Calculated properties

* the coincidence interface of Pnma NiSi(010) with two sheets of graphene, matched at 4:21 surface cells, rotated by 12.6°, graphene strained by 2.4% and 1%: r2SCAN+rVV10 (remark: not checked against measurements; an idealized interface; a lower structure may exist) work of cleaving inside the NiSi, leaving its interfacial layer attached 3.27 J/m²